| Compound | Space group | Theory | Lowest optical phonon at the zone centre (negative if imaginary) [cm⁻¹] |
|---|---|---|---|
| half-Heusler LiAlSn | F-43m | AM05 | 268.0 |
| Nb₂MoZn | #123 | HSE06 hybrid DFT | 137.3 |